At the r²SCAN level, Sr2MgPt3Al4 (P-4m2) shows a resistivity–mean free path product along the worst axis of 30.5 ×10⁻¹⁶ Ω m². At the r²SCAN level, Mg3NiAg2 (P4/mmm) shows a resistivity–mean free path product along the worst axis of 14.5 ×10⁻¹⁶ Ω m². According to r²SCAN, RhPd3Pt2 (P4/mmm) has a resistivity–mean free path product along the worst axis of 6.96 ×10⁻¹⁶ Ω m² and a transport spin polarisation of 7 %. According to r2SCAN+U+rVV10, cobalt tribromide (CoBr3) (C2/m) has a resistivity–mean free path product along the worst axis of 50.0 ×10⁻¹⁶ Ω m² and a transport spin polarisation of 100 %. At the r2SCAN+rVV10 level, AgInS2 (P3m1) shows a resistivity–mean free path product along the worst axis of 345 ×10⁻¹⁶ Ω m². According to r²SCAN, ZrAgInGa (Pmmm) has a resistivity–mean free path product along the worst axis of 25.5 ×10⁻¹⁶ Ω m². At the r²SCAN level, Ta3AsSe3 (P63/m) shows a resistivity–mean free path product along the worst axis of 89.0 ×10⁻¹⁶ Ω m². At the r²SCAN level, tetragonal pentamolybdenum trisilicide (I4/mcm) shows a resistivity–mean free path product along the worst axis of 17.9 ×10⁻¹⁶ Ω m².